Calculated properties

C₃H₂₀N₄Se₁₀ (space group Fmm2, no. 42), same cell size and shape as C₃H₂₀N₄S₁₀
functional: r2SCAN+rVV10
remark: doubtful
directionally averaged hole effective mass (harmonic mean): 2.050 mₑ

SnSc₂S₄ (space group Cmcm, no. 63)
functional: PBEsol
directionally averaged hole effective mass (harmonic mean): 0.441 mₑ

Sb2O3 (space group P21/m), at 2 GPa
functional: r2SCAN+D3(BJ)
remark: doubtful
directionally averaged hole effective mass (harmonic mean): 1.041 mₑ

PbCs₂F₆ (space group Fm-3m, no. 225), same cell size and shape as Cs₂SnF₆
functional: LDA
remark: doubtful
directionally averaged hole effective mass (harmonic mean): 5.803 mₑ

ICl₃ (space group P-1, no. 2), at 1.5 GPa
functional: rev-vdW-DF2
directionally averaged hole effective mass (harmonic mean): 2.084 mₑ

C₁₈H₁₆Cl₂N₄O₂Se₂ (space group P-1, no. 2)
functional: r2SCAN+D3(BJ)
directionally averaged hole effective mass (harmonic mean): 4.473 mₑ

C₄F₆ (space group R-3m, no. 166), at 4.5 GPa
functional: r2SCAN+D4
remark: doubtful
directionally averaged hole effective mass (harmonic mean): 5.197 mₑ

C₂H₁₈CdN₂O₁₂S₂ (space group P-1, no. 2), at 1 GPa
functional: r2SCAN+D3(BJ)
remark: doubtful
directionally averaged hole effective mass (harmonic mean): 4.026 mₑ